{"formula": "Zr₃N₂O₃", "sg": "No. 36", "case": "-2% (100) biaxial strain", "xc": "PBEsol", "energy relative to the unstrained cell [meV/atom]": 10.75, "mean in-plane stress, positive in tension [GPa]": -5.996}
{"formula": "TiNbAl₆", "sg": "No. 65", "case": "-1% axial strain in the [100] direction", "xc": "PET-OMat-S (machine-learned potential)", "energy relative to the unstrained cell [meV/atom]": 1.266, "uniaxial stress, positive in tension [GPa]": -2.592}